DFT results

* the reaction CCHC* → CHC* + C* on Ni(111): r2SCAN+rVV10//rev-vdW-DF2 (remark: not checked against measurements) reaction energy with each species adsorbed separately 0.21 eV
* amorphous Al2O3 with 7.2×10¹⁴ OH/cm², reaction MoCl5 → MoCl4* + Cl* at a full inhibitor layer of hexanethiol (bound by HexSH + OH* → C6H13S* + H2O; 4.5 per nm²), less one molecule per cell,, cell footprint 1.11 nm²: optB88-vdW//r2SCAN+rVV10 (remark: not checked against measurements; in the adsorbed product the ligand only bridges to the surface; one patch of a glass that a learned potential made; the slab has a lower form) energy of the adsorbed products relative to the separated reactants -0.56 eV
* model native oxide of Cu: Cu2O(100), bridging OH coverage 5.6 per nm², reaction O-H* + HfCl4 → O-HfCl3* + HCl at a full inhibitor layer of (dimethylamino)trimethylsilane (bound by SiMe3(NMe2) + H* → SiC3H9* + C2H7N; 2.8 per nm²), cell footprint 1.43 nm²: optB88-vdW//r2SCAN+rVV10 (remark: not checked against measurements; the separated products may be too high) reaction energy between isolated reactants and isolated products 1.65 eV
* elementary step cyclo[CCH(O)CH2CH2CCHCH2CH2]* → cyclo[CCH(O)CH2CH2CCHCH2CH]* + H* on the Rh(211) surface: rev-vdW-DF2 (remark: not checked against measurements) reaction energy with each species adsorbed separately -0.53 eV
* O-covered TiN(111) (1 ML O in the sites the next N layer would occupy), 1/3 of the O carrying H, reaction Ru(chd)(CO)3 → Ru(chd)(CO)2* + CO (Ru(chd)(CO)3 = tricarbonyl(1,3-cyclohexadiene)ruthenium), cell footprint 0.93 nm²: RPBE//r2SCAN+rVV10 (remark: not checked against measurements) energy of the adsorbed products relative to the separated reactants 1.89 eV, reaction energy between isolated reactants and isolated products 1.77 eV, product desorption energy -0.12 eV
* Nb(110) with 3.3 Cl per nm² on its terrace, etch step *NbOCl + *Cl → NbOCl2(g) (the Nb is an adatom, and takes Cl from the terrace), 1.23 nm² cell: r2SCAN+rVV10 (remark: not checked against measurements) reaction energy excluding product desorption 0.50 eV, ΔE_reaction (product adsorbed, most stable form found) 0.37 eV
* SiBr3CH3* → SiBr3* + CH3* on Si-terminated NbSi2(10-12): r2SCAN+rVV10//rev-vdW-DF2 (remark: not checked against measurements) reaction energy with each species adsorbed separately -0.78 eV
* 2×1 reconstruction of Si(100) with one NH2 and one H coadsorbed on each dimer and NH2 at the same end of every dimer in a row, reaction N-H* + SiMe3(NMe2) → N-SiMe3* + HNMe2 (SiMe3(NMe2) = (dimethylamino)trimethylsilane), cell footprint 1.18 nm²: rev-vdW-DF2//r2SCAN+rVV10 (remark: not checked against measurements) energy of the adsorbed products relative to the separated reactants -0.70 eV, reaction energy between isolated reactants and isolated products -0.31 eV, product desorption energy 0.39 eV
* bare molybdenum(110), reaction MoCl5 → MoCl4* + Cl* at a full inhibitor layer of 1,2,4-triazole (bound by triazole → C2H3N3*; 2.6 per nm²), less one molecule per cell,, cell footprint 1.54 nm²: rev-vdW-DF2//r2SCAN+rVV10 (remark: not checked against measurements) energy of the adsorbed products relative to the separated reactants -6.77 eV
* the reaction CH3NH2* → CH3* + NH2* on Al/Rh-terminated RhAl(110): rev-vdW-DF2 (remark: not checked against measurements) reaction energy with each species adsorbed separately 0.05 eV
* amorphous HfO2 with 6.7 OH per nm², reaction O-H* + Ru(tmm)(CO)3 → O-Ru(CO)3(tmm·H)* (Ru(tmm)(CO)3 = tricarbonyl(trimethylenemethane)ruthenium) at a full inhibitor layer of trimethoxy(propyl)silane (bound by Si(nPr)(OMe)3 + H* → SiC5H13O2* + CH4O; 2.5 per nm²), less one molecule per cell,, 1.19 nm² cell: ωB97M-V//r2SCAN+rVV10 (remark: not checked against measurements; one patch of a glass that a learned potential made; other bonds change too) energy of the adsorbed products relative to the separated reactants -0.79 eV
* reaction cyclo[CH2CH2CH2CH2CH2]* → cyclo[CH2CH2CH2CH2CH]* + H* on Al-terminated γ-TiAl(110): optB88-vdW//rev-vdW-DF2 (remark: not checked against measurements) reaction energy with each species adsorbed separately 0.18 eV
* amorphous Si3N4 with 4.3 NH2 and 4.3 NH per nm², reaction N-H* + Mo(MeCp)(CO)2(NO) → N-Mo(CO)2(NO)* + MeCpH (Mo(MeCp)(CO)2(NO) = dicarbonyl(methylcyclopentadienyl)(nitrosyl)molybdenum) at a full inhibitor layer of acetylacetone (enol) (bound by Hacac + NH2* → C5H7O2* + NH3; 3.4 per nm²), less one molecule per cell,, 1.16 nm² cell: ωB97M-V//r2SCAN+rVV10 (remark: not checked against measurements; its edge-sharing tetrahedra may be unusually reactive; one patch of a glass that a learned potential made; the separated products may be too high; the slab has a lower form) reaction energy between isolated reactants and isolated products 1.96 eV
* elementary step Ir(CO)2* + * → Ir(CO)* + CO* on Ir(211): RPBE//rev-vdW-DF2 (remark: this method puts whole depositions too far uphill) reaction energy with each species adsorbed separately -0.48 eV
* otherwise H-passivated GaN(0001) slab in which one Si replaces the nearest like top-layer atom not bonded to the reactive site, reaction CH3* + H* → CH4(g) (recombinative desorption) at two neighbouring top atoms (Ga-CH3 and Ga-H), H adatoms at 0.75 per surface atom, 1.05 nm² cell: RPBE//r2SCAN+rVV10 (remark: not checked against measurements) surface reaction energy excluding product desorption 1.83 eV
* SiCl2F2* -> SiClF2* + Cl* on PtSi(011) with Si termination, in the b < a < c setting: r2SCAN+rVV10//rev-vdW-DF2 (remark: not checked against measurements) reaction energy with each species adsorbed separately -1.55 eV
* the reaction CCCCC* → CCCC* + C* on Si-terminated NiSi2(111): RPBE//rev-vdW-DF2 (remark: not checked against measurements; the surface itself rearranges) reaction energy with each species adsorbed separately 1.16 eV
* elementary step CH3N* + * → CH2N* + H* on Al3Ta(110) with Al termination: rev-vdW-DF2 (remark: not checked against measurements) reaction energy with each species adsorbed separately 1.03 eV
* loss of one H atom from adsorbed CH3NHCH2CH2 to the Ni/Si-terminated NiSi(111) surface, leaving CH3NHCH2CH* and H*: rev-vdW-DF2 (remark: not checked against measurements) reaction energy with each species adsorbed separately -0.22 eV
* CCHC(ads) → CHC(ads) + C(ads) on Ru(10-15): RPBE//rev-vdW-DF2 (remark: not checked against measurements) reaction energy with each species adsorbed separately -0.70 eV
* amorphous SiO2 with 4.1×10¹⁴ OH/cm², reaction [C2H2N3]* + Ru(EtCp)2 → EtCp* + [C2H2N3]Ru(EtCp) (Ru(EtCp)2 = bis(ethylcyclopentadienyl)ruthenium) at a full inhibitor layer of 1,2,4-triazole (bound by triazole + OH* → C2H2N3* + H2O; 3.4 per nm²), less one molecule per cell,, cell footprint 1.45 nm²: optB88-vdW//r2SCAN+rVV10 (remark: not checked against measurements; one patch of a glass that a learned potential made; the by-product is still bonded; the slab has a lower form) relative energy of the intermediate still holding the byproduct (separated reactants = 0) 0.90 eV
* unpassivated GaN(10-10) surface, etch step (*N)2(*NCl)GaCl → the surface without it + GaCl(g) (GaCl leaving; once the site has reacted with 1 Cl2), computational cell spanning 0.99 nm² in the surface plane: HSE06-D3(BJ)//r2SCAN+rVV10 (remark: not checked against measurements) ΔEr (final state: separated products) 7.04 eV
* bare tungsten(110), reaction HfCpCl3 → Hf(C5H5)Cl2* + Cl* (HfCpCl3 = trichloro(cyclopentadienyl)hafnium) at a full inhibitor layer of acetic acid (bound by AcOH → C2H3O2* + ½ H2; 7.4 per nm²), less one molecule per cell,, cell footprint 1.48 nm²: rev-vdW-DF2//r2SCAN+rVV10 (remark: not checked against measurements; a product has no bond to the surface, and might desorb; the inhibitors move aside, over an unknown barrier) energy of the adsorbed products relative to the separated reactants 1.48 eV
* the reaction (CH3)3CN* → CH3C(CH2)(CH3)N* + H* on N-terminated ε-TaN(10-11): optB88-vdW//rev-vdW-DF2 (remark: not checked against measurements) reaction energy with each species adsorbed separately -0.47 eV